DFT results

Formula  System  Method  Remark  Result
bare GaAs(110) surface  C atom (in C6H14N; bonded to 3 H and C; one of 4 alike) of the adsorbed product of the step SiH3(NiPr2) → SiH3* + NiPr2*, surface coverage 0.74 nm⁻²  r²SCAN ΔSCF on r²SCAN+rVV10 geometries  not checked against measurements; the product may have lower forms  core-level C 1s binding-energy shift (relative to C bonded to 3 H and C in gaseous SiH3(NiPr2)) -1.32 eV; initial-state part of the C 1s shift (relative to C bonded to 3 H and C in gaseous SiH3(NiPr2)) 0.14 eV; final-state (screening) part of the C 1s shift (relative to C bonded to 3 H and C in gaseous SiH3(NiPr2)) -1.46 eV
SiO2 on the basal planes of 4H-SiC  C atom (bonded to 4 Si at 1.77 to 1.87 Å; 2.8 Å from the defect's centre; 1.6 Å into the 4H-SiC from the interface at the Si face (0001) of 4H-SiC) at interstitial H (charge +1; 1.1 Å into the amorphous SiO2 from the interface at the Si face (0001) of 4H-SiC) in a stack  r²SCAN ΔSCF on HSE06 geometries  atoms' shifts narrowly missed their lab check; one small model of the interface  core-level C 1s binding-energy shift (relative to the same atom without the defect) 1.58 eV
bare Ta(110)  C atom (bonded to H and 2 C, and to 2 Ta of the surface; one of 5 alike) of intact adsorbed aniline, coverage 0.81 per nm²  r²SCAN ΔSCF on r²SCAN+rVV10 geometries  not checked against measurements  core-level C 1s binding-energy shift (relative to C bonded to H and 2 C in gaseous aniline, a mean over 5 such atoms, after adding the adsorbate-free surface's work function) 0.15 eV; initial-state part of the C 1s shift (relative to C bonded to H and 2 C in gaseous aniline, a mean over 5 such atoms, after adding the adsorbate-free surface's work function) 2.96 eV; final-state (screening) part of the C 1s shift (relative to C bonded to H and 2 C in gaseous aniline, a mean over 5 such atoms, after adding the adsorbate-free surface's work function) -2.81 eV
ZrO2(-111) (monoclinic, hydroxylated, bridging OH at 4.5 nm⁻²)  C atom (bonded to 2 H, N and C) of intact adsorbed BuNH2, surface coverage 0.75 nm⁻²  HSE06 ΔSCF on r²SCAN+rVV10 geometries  not checked against measurements; a bond of the surface opens  core-level C 1s binding-energy shift (relative to C bonded to 2 H, N and C in gaseous BuNH2) -0.72 eV
β-Si3N4 (0001) with surface densities of 6.0 nm⁻² for NH2 and 6.0 nm⁻² for NH  C atom (in C6H18N3Zr; bonded to 3 H and N; one of 6 alike) of the adsorbed product of the step N-H* + Zr(NMe2)4 → N-Zr(NMe2)3* + HNMe2, surface coverage 0.67 nm⁻²  HSE06 ΔSCF on r²SCAN+rVV10 geometries  not checked against measurements; the product may have lower forms  core-level C 1s binding-energy shift (relative to C bonded to 3 H and N in gaseous Zr(NMe2)4, a mean over 8 such atoms) -1.74 eV
bare Al(111)  C atom (in C5H5Co; bonded to H, 2 C and Co; one of 5 alike) of the adsorbed product of the step CoCp2 → Co(C5H5)* + C5H5*, coverage 0.91 per nm²  r²SCAN ΔSCF on r²SCAN+rVV10 geometries  not checked against measurements; the product may have lower forms  core-level C 1s binding-energy shift (relative to C bonded to 4 H in gaseous CH4, after adding the adsorbate-free surface's work function) -2.05 eV; initial-state part of the C 1s shift (relative to C bonded to 4 H in gaseous CH4, after adding the adsorbate-free surface's work function) 1.79 eV; final-state (screening) part of the C 1s shift (relative to C bonded to 4 H in gaseous CH4, after adding the adsorbate-free surface's work function) -3.84 eV
AlN(10-10) with coadsorbed NH2 and H, one on each first-layer Al and N atom, respectively  C atom (in C3H10AlN2O; bonded to 3 H and C; one of 2 alike) of the adsorbed product of the step N-AlMe(OiPr)* + N2H4 → N-Al(OiPr)(NHNH2)* + CH4 (earlier: AlMe2(OiPr) monomer binds at N-H and loses Me as CH4), surface coverage 1.08 nm⁻²  PBEsol ΔSCF on r²SCAN+rVV10 geometries  not checked against measurements; the product may have lower forms  core-level C 1s binding-energy shift (relative to C bonded to 3 H and C in gaseous AlMe2(OiPr)) -1.05 eV
amorphous InGaZnO4 surface at a coverage of 6.9 OH per nm²  C atom (in C4H13N2OTi; bonded to 3 H and N; one of 4 alike) of the adsorbed product of the step O-Ti(NMe2)3* + H2O → O-Ti(NMe2)2(OH)* + HNMe2 (earlier: Ti(NMe2)4 binds at O-H and loses NMe2 as HNMe2), surface coverage 0.86 nm⁻²  PBEsol ΔSCF on r²SCAN+rVV10 geometries  not checked against measurements; one small patch, and a learned potential made the glass; the surface is metastable, as it has a lower form; the product may have lower forms  core-level C 1s binding-energy shift (relative to C bonded to 3 H and N in gaseous Ti(NMe2)4, a mean over 8 such atoms) -0.38 eV